Simulation summary

Sn2ZnSr2OS6 (space group P-42_1m) was studied in r2SCAN, corrected for spin-orbit coupling, where its heat of formation equals -1.41 eV per atom.

Within r2SCAN+D3, PbMg2 (space group Fm-3m) is found to have a unit-cell edge length a of 6.781 angstrom. Experiment gives it a = 6.81 Å (cF12).